3C-SiC (F-43m) with N on 6.25% of the C sites (3.0×10²¹ cm⁻³), periodic array of neutral dopants, at the undoped r2SCAN lattice, no spin-orbit coupling by LAK on r2SCAN geometries (remark: not checked against measurements) => shift of the valence band edge on doping (aligned at the host's cores) -0.143 eV, spectral weight kept by the valence band edge 95 %, share of the valence band edge on N 2.1 %, shift of the conduction band edge on doping (aligned at the host's cores) -0.173 eV, spectral weight kept by the conduction band edge 99 %, share of the conduction band edge on N 2.2 %
Si3Ge (P-4m2) with Sn on 4.17% of the Si sites (1.5×10²¹ cm⁻³), ordered alloy, periodic array of neutral dopants, site beside 2 Si and 2 Ge, at the undoped r2SCAN lattice, site symmetry mm2, no spin-orbit coupling by r2SCAN (remark: not checked against measurements; another form is close in energy, and other methods may prefer it) => shift of the valence band edge on doping (aligned at the host's cores) 0.061 eV, spectral weight kept by the valence band edge 96 %, share of the valence band edge on Sn 6.9 %, shift of the conduction band edge on doping (aligned at the host's cores) -0.002 eV, spectral weight kept by the conduction band edge 97 %, share of the conduction band edge on Sn 2.9 %
crystalline silicon (Fd-3m) with 7.7×10²⁰ cm⁻³ of tellurium impurities occupying 1.56% of the lattice sites, non-SOC calculation, ordered array of neutral impurities, host at its undoped r2SCAN lattice constants by LAK on r2SCAN geometries (remark: not checked against measurements) => shift of the valence band edge on doping (aligned at the host's cores) -0.085 eV, spectral weight kept by the valence band edge 98 %, share of the valence band edge on Te 2.7 %, shift of the conduction band edge on doping (aligned at the host's cores) -0.194 eV, spectral weight kept by the conduction band edge 76 %, share of the conduction band edge on Te 10 %
R3m-phase InGaZnO4 doped on the O site at H/(H + O) = 2.78 at.% (1.4×10²¹ H atoms/cm³), crystal with Ga and Zn in separate layers, periodic array of neutral dopants, site beside 1 Ga and 3 Zn, at the undoped r2SCAN lattice, site symmetry m, no spin-orbit coupling by HSE06 on r2SCAN geometries (remark: not checked against measurements) => shift of the valence band edge on doping (aligned at the host's cores) -0.114 eV, spectral weight kept by the valence band edge 74 %, share of the valence band edge on H 0.1 %, shift of the conduction band edge on doping (aligned at the host's cores) 0.031 eV, spectral weight kept by the conduction band edge 93 %, share of the conduction band edge on H 2.1 %
MoTe2 (2H polytype, P63/mmc) containing 4.1×10²⁰ Nb atoms per cm³ on 3.12% of its Mo lattice sites, periodically doped bulk layered solid, neutral dopants, cell held at the pristine r2SCAN+rVV10 size and shape, no spin-orbit interaction by r2SCAN on r2SCAN+rVV10 geometries (remark: not checked against measurements) => shift of the valence band edge on doping (aligned at the host's cores) 0.037 eV, spectral weight kept by the valence band edge 97 %, share of the valence band edge on Nb 2.7 %, shift of the conduction band edge on doping (aligned at the host's cores) 0.020 eV, spectral weight kept by the conduction band edge 99 %, share of the conduction band edge on Nb 0.9 %
tin-doped SiGe (F-43m) with a dopant concentration of 7.3×10²⁰ atoms/cm³ (3.12% of the germanium replaced), ordered alloy phase, periodic dopants in the neutral charge state, undoped r2SCAN lattice vectors, spin-orbit effects omitted by TASK on r2SCAN geometries (remark: not checked against measurements) => shift of the valence band edge on doping (aligned at the host's cores) 0.028 eV, spectral weight kept by the valence band edge 99 %, share of the valence band edge on Sn 3.2 %, shift of the conduction band edge on doping (aligned at the host's cores) 0.000 eV, spectral weight kept by the conduction band edge 98 %, share of the conduction band edge on Sn 1.7 %
aluminum-doped SiGe (F-43m) with a dopant concentration of 7.3×10²⁰ atoms/cm³ (3.12% of the germanium replaced), ordered alloy phase, periodic dopants in the neutral charge state, undoped r2SCAN lattice vectors, spin-orbit effects omitted by LAK on r2SCAN geometries (remark: not checked against measurements) => shift of the valence band edge on doping (aligned at the host's cores) 0.102 eV, spectral weight kept by the valence band edge 97 %, share of the valence band edge on Al 2.2 %, shift of the conduction band edge on doping (aligned at the host's cores) 0.051 eV, spectral weight kept by the conduction band edge 99 %, share of the conduction band edge on Al 0.7 %
4H-SiC (P63mc) with Bi on 2.08% of the Si sites (1.0×10²¹ cm⁻³), periodic array of neutral dopants, site beside 4 C (quasi-cubic), at the undoped r2SCAN lattice, site symmetry 3m, no spin-orbit coupling by r2SCAN (remark: not checked against measurements; another form is close in energy, and other methods may prefer it; its carriers are neither clearly free nor bound) => shift of the valence band edge on doping (aligned at the host's cores) -0.025 eV, spectral weight kept by the valence band edge 97 %, share of the valence band edge on Bi 0.7 %, spin splitting of the valence band edge (minority minus majority) 0.003 eV, shift of the conduction band edge on doping (aligned at the host's cores) -0.095 eV, spectral weight kept by the conduction band edge 94 %